Relaxed structures from a DFT study of these cases:
- Ag on Co's site in CoSi2 (Fm-3m)
- Ag on Si's site in CoSi2 (Fm-3m)
- an added Ag atom in CoSi2 (Fm-3m)

They can include metastable forms and reference structures, such as a clean host or a free molecule. Learned potentials proposed many of the starting structures, and made any amorphous part.

A periodic cell (AgCo64Si128), relaxed in r2SCAN:
193
Lattice="0 10.632 10.632 10.632 0 10.632 10.632 10.632 0" pbc="T T T"
Co 7.974 7.974 0.003
Si 6.655 6.655 1.33
Si 9.293 9.293 1.33
Si 1.162 1.162 1.417
Si 4.154 4.154 1.417
Co 2.658 2.658 2.587
Co 2.658 0.06 2.687
Co 0.06 2.658 2.687
Co 5.256 2.658 2.687
Co 2.658 5.256 2.687
Si 6.653 3.991 3.995
Si 9.302 6.646 3.979
Si 3.991 6.653 3.995
Si 6.651 6.651 3.983
Si 6.646 9.302 3.979
Si 9.297 9.297 3.983
Si 11.957 9.295 3.995
Si 9.295 11.957 3.995
Si 4.053 1.263 4.073
Si 1.263 4.053 4.073
Si 4.053 4.053 4.073
Si 11.895 11.895 4.073
Co 2.658 2.658 5.231
Co 5.344 5.344 5.344
Co 10.627 5.321 5.308
Co 7.974 7.974 5.31
Co 5.321 10.627 5.308
Co 10.604 10.604 5.344
Si 3.985 3.985 6.644
Si 9.291 3.991 6.63
Si 9.302 6.646 6.642
Si 11.957 6.657 6.63
Si 3.991 9.291 6.63
Si 6.646 9.302 6.642
Si 6.657 11.957 6.63
Si 11.963 11.963 6.644
Si 14.617 11.963 6.644
Si 11.963 14.617 6.644
Si 6.649 1.331 6.652
Si 6.649 3.985 6.652
Si 1.331 6.649 6.652
Si 3.985 6.649 6.652
Si 6.661 6.661 6.66
Si 9.287 9.287 6.66
Si 11.963 9.299 6.652
Si 14.617 9.299 6.652
Si 9.299 11.963 6.652
Si 9.299 14.617 6.652
Co 7.972 0 7.975
Co 7.972 5.316 7.975
Co 0 7.972 7.975
Co 5.316 7.972 7.975
Co 10.632 7.976 7.975
Co 15.948 7.976 7.975
Co 7.976 10.632 7.975
Co 13.29 10.644 7.966
Co 10.644 13.29 7.966
Co 15.936 13.29 7.966
Co 7.976 15.948 7.975
Co 13.29 15.936 7.966
Si 11.842 4.106 9.171
Si 4.106 11.842 9.171
Si 9.274 1.332 9.295
Si 6.638 3.983 9.3
Si 9.274 3.984 9.295
Si 3.983 6.638 9.3
Si 6.643 6.643 9.306
Si 9.288 6.66 9.294
Si 11.964 6.674 9.295
Si 14.616 6.674 9.295
Si 1.332 9.274 9.295
Si 3.984 9.274 9.295
Si 6.66 9.288 9.294
Si 9.305 9.305 9.306
Si 11.965 9.31 9.3
Si 14.615 9.31 9.3
Si 17.275 9.305 9.306
Si 6.674 11.964 9.295
Si 9.31 11.965 9.3
Si 11.961 11.961 9.306
Si 14.619 11.961 9.306
Si 17.27 11.965 9.3
Si 6.674 14.616 9.295
Si 9.31 14.615 9.3
Si 11.961 14.619 9.306
Si 14.619 14.619 9.306
Si 9.305 17.275 9.306
Si 11.965 17.27 9.3
Co 5.315 5.315 10.629
Co 10.614 5.334 10.615
Co 7.974 7.974 10.635
Co 13.29 7.975 10.641
Co 5.334 10.614 10.615
Co 10.633 10.633 10.629
Co 15.947 10.633 10.629
Co 7.975 13.29 10.641
Co 13.29 13.29 10.63
Co 18.605 13.29 10.641
Co 10.633 15.947 10.629
Co 13.29 18.605 10.641
Si 9.276 3.982 11.967
Si 11.794 4.154 12.049
Si 6.643 6.643 11.963
Si 9.293 6.655 11.962
Si 11.965 6.672 11.967
Si 14.614 6.672 11.967
Si 3.982 9.276 11.967
Si 6.655 9.293 11.962
Si 9.305 9.305 11.963
Si 11.958 9.315 11.96
Si 14.622 9.315 11.96
Si 17.275 9.305 11.963
Si 4.154 11.794 12.049
Si 6.672 11.965 11.967
Si 9.315 11.958 11.96
Si 11.962 11.962 11.958
Si 14.618 11.962 11.958
Si 17.265 11.958 11.96
Si 19.908 11.965 11.967
Si 6.672 14.614 11.967
Si 9.315 14.622 11.96
Si 11.962 14.618 11.958
Si 14.618 14.618 11.958
Si 17.265 14.622 11.96
Si 9.305 17.275 11.963
Si 11.958 17.265 11.96
Si 14.622 17.265 11.96
Si 11.965 19.908 11.967
Co 10.639 7.972 13.289
Co 15.941 7.972 13.289
Co 7.972 10.639 13.289
Co 13.29 10.633 13.287
Co 18.608 10.639 13.289
Co 10.633 13.29 13.287
Co 15.947 13.29 13.287
Co 7.972 15.941 13.289
Co 13.29 15.947 13.287
Co 18.608 15.941 13.289
Co 10.639 18.608 13.289
Co 15.941 18.608 13.289
Si 9.297 6.651 14.615
Si 11.957 6.653 14.627
Si 6.651 9.297 14.615
Si 9.302 9.302 14.611
Si 11.963 9.307 14.615
Si 14.617 9.307 14.615
Si 6.653 11.957 14.627
Si 9.307 11.963 14.615
Si 11.958 11.958 14.61
Si 14.622 11.958 14.61
Si 17.273 11.963 14.615
Si 9.307 14.617 14.615
Si 11.958 14.622 14.61
Si 14.622 14.622 14.61
Si 17.273 14.617 14.615
Si 19.927 14.623 14.627
Si 11.963 17.273 14.615
Si 14.617 17.273 14.615
Si 17.278 17.278 14.611
Si 14.623 19.927 14.627
Co 7.974 7.974 15.942
Co 13.29 7.968 15.939
Co 10.627 10.627 15.94
Co 7.968 13.29 15.939
Co 13.29 13.29 15.938
Co 18.612 13.29 15.939
Co 15.953 15.953 15.94
Co 13.29 18.612 15.939
Co 21.236 15.976 15.976
Co 15.976 21.236 15.976
Si 11.958 11.958 17.24
Si 14.622 11.958 17.24
Si 11.958 14.622 17.24
Si 14.622 14.622 17.24
Si 9.302 9.302 17.274
Si 11.957 9.291 17.262
Si 9.291 11.957 17.262
Si 17.289 14.623 17.262
Si 14.623 17.289 17.262
Si 17.278 17.278 17.274
Si 19.919 17.293 17.292
Si 17.293 19.919 17.292
Co 13.29 10.618 18.582
Co 10.618 13.29 18.582
Co 15.961 13.29 18.582
Co 13.29 15.961 18.582
Si 11.842 11.842 19.803
Si 14.738 14.738 19.803
Si 17.292 17.292 19.926
Si 19.92 19.92 19.926
Ag 13.29 13.29 21.233
Co 15.966 15.966 21.247
Co 21.246 21.246 21.247
